Computed values

HISS + transition-state theory with a kT/h prefactor predicts that a regular Si–Si linkage near the (001) Si/SiO2 interface (model #2) (1.9 Å into the Si from interface 1, total charge 0, reaction: Si-Si + H2 → Si-H + H-Si) (remark: one path at one site in one model; not checked against measurements) has a log10 of the zero-point-corrected forward rate per second (at 125 °C) of -12.9, a log10 of the zero-point-corrected forward rate per second (at 400 °C) of -2.1, a log10 of the zero-point-corrected reverse rate per second (at 125 °C) of -14.7 and a log10 of the zero-point-corrected reverse rate per second (at 400 °C) of -3.2.

HISS + transition-state theory with a kT/h prefactor gives a Ga dangling bond (backed by three N) near the interface of Si3N4 on the polar faces of GaN (0.6 Å into the GaN from interface 1, the Ga face, (0001), of GaN against Si3N4, total charge 0, reaction: Ga• + H2 → Ga-H + H) (remark: one path at one site in one model; the released atom ends up bonded, not free; not checked against measurements) a log10 of the zero-point-corrected forward rate per second (at 125 °C) of 6.6, a log10 of the zero-point-corrected forward rate per second (at 400 °C) of 9.4, a log10 of the zero-point-corrected reverse rate per second (at 125 °C) of -2.6 and a log10 of the zero-point-corrected reverse rate per second (at 400 °C) of 4.0.

HISS + transition-state theory with a kT/h prefactor predicts that host O atom near the interface of a-SiO2 on a-InGaZnO4 (model 2) (5.7 Å into the amorphous SiO2 from interface 1, total charge +1, reaction: O-H → H on another O, sought towards the channel's middle) (remark: one path at one site in one model; may include a change elsewhere in the stack; not checked against measurements) has a log10 of the zero-point-corrected forward rate per second (at 125 °C) of 0.7, a log10 of the zero-point-corrected forward rate per second (at 400 °C) of 5.9, a log10 of the zero-point-corrected reverse rate per second (at 125 °C) of -1.0 and a log10 of the zero-point-corrected reverse rate per second (at 400 °C) of 4.9.

HSE06 + transition-state theory with a kT/h prefactor predicts that a Si DB with three Si nearest neighbours near the interface of Si(001)/SiO2/HfO2 (0.6 Å into the Si from interface 4, the lower (001) face of Si against SiO2, total charge 0, reaction: Si• + H2O → Si-OH + H) (remark: one path at one site in one model; the released atom ends up bonded, not free; not checked against measurements) has a log10 of the zero-point-corrected forward rate per second (at 125 °C) of 0.4, a log10 of the zero-point-corrected forward rate per second (at 400 °C) of 5.8, a log10 of the zero-point-corrected reverse rate per second (at 125 °C) of 2.7 and a log10 of the zero-point-corrected reverse rate per second (at 400 °C) of 7.1.

LC-ωPBE + transition-state theory with a kT/h prefactor gives the •Si≡O3 defect near the interface of SiO2 on Si-strained Si0.75Ge0.25(001) (3.6 Å into the amorphous SiO2 from interface 2, total charge 0, reaction: Si• + H2 → Si-H + H) (remark: one path at one site in one model; the same calculation in HSE06 missed its lab check) a log10 of the zero-point-corrected forward rate per second (at 125 °C) of 7.4 and a log10 of the zero-point-corrected forward rate per second (at 400 °C) of 9.9.

HSE06 + transition-state theory with a kT/h prefactor predicts that a Si dangling bond backed by two C and one N near the nitrided SiO2/4H-SiC(11-20) interface (0.6 Å into the 4H-SiC from interface 2, total charge 0, reaction: Si-H → bare Si + H on a nearby anion) (remark: one path at one site in one model; this method missed its lab check) has a log10 of the zero-point-corrected forward rate per second (at 125 °C) of -27.5, a log10 of the zero-point-corrected forward rate per second (at 400 °C) of -10.7, a log10 of the zero-point-corrected reverse rate per second (at 125 °C) of -4.0 and a log10 of the zero-point-corrected reverse rate per second (at 400 °C) of 3.1.

r2SCAN+rVV10 + transition-state theory with a kT/h prefactor predicts that a Si dangling bond (backed by three Si, a centre of the Pb family) near the interface of Si2N2O/Si(001) interface (0.8 Å into the Si from interface 1, total charge 0, reaction: Si-H + HF → Si-F + H2) (remark: one path at one site in one model; an end point may not be fully relaxed; not checked against measurements) has a log10 of the zero-point-corrected forward rate per second (at 125 °C) of 10.2, a log10 of the zero-point-corrected forward rate per second (at 400 °C) of 11.5, a log10 of the zero-point-corrected reverse rate per second (at 125 °C) of -2.7 and a log10 of the zero-point-corrected reverse rate per second (at 400 °C) of 3.9.

r2SCAN + transition-state theory with a kT/h prefactor predicts that V_O defect in the interface region of a-HfO2 on a-In2O3 (1.0 Å into the amorphous HfO2 from interface 1, total charge +1, reaction: H in the O vacancy → the vacancy + H on a nearby anion) (remark: one path at one site in one model; not checked against measurements) has a log10 of the zero-point-corrected forward rate per second (at 125 °C) of -6.2, a log10 of the zero-point-corrected forward rate per second (at 400 °C) of 1.8, a log10 of the zero-point-corrected reverse rate per second (at 125 °C) of -4.0 and a log10 of the zero-point-corrected reverse rate per second (at 400 °C) of 3.1.